DFT results

In2SbTe (I4_1/amd)
functional: r2SCAN+rVV10
ΔH_f: -0.26 eV atom⁻¹

CoFe14Mn (Cmmm)
functional: r2SCAN meta-GGA
ΔH_f: 0.00 eV atom⁻¹

HgRbAs (P6_3/mmc)
functional: r2SCAN meta-GGA
ΔH_f: -0.45 eV atom⁻¹

pyrochlore samarium dititanate
functional: r2SCAN+rVV10
ΔH_f: -3.67 eV atom⁻¹

AuSi (Pnma)
functional: r2SCAN meta-GGA
ΔH_f: 0.12 eV atom⁻¹

scandium orthotantalate (Pbcn)
functional: r2SCAN meta-GGA
ΔH_f: -3.40 eV atom⁻¹

Sc2Se2S (Fddd)
functional: r2SCAN+rVV10
ΔH_f: -2.05 eV atom⁻¹

Tl2Pd4Tb4H (Amm2), no spin
functional: r2SCAN meta-GGA
ΔH_f: -0.81 eV atom⁻¹

In2Co3O8 (C2/m)
functional: r2SCAN+U
ΔH_f: -1.40 eV atom⁻¹

calcium metagermanate (P-1)
functional: HSE06 hybrid DFT
ΔH_f: -2.38 eV atom⁻¹
observed: formation enthalpy -1285.3 kJ/mol, or -2.6642 eV/atom (triclinic, 298 K)

Hg5Se (C2/m)
functional: r2SCAN+rVV10
ΔH_f: -0.04 eV atom⁻¹

ZnBaGeSe4 (Ama2)
functional: r2SCAN meta-GGA
ΔH_f: -1.12 eV atom⁻¹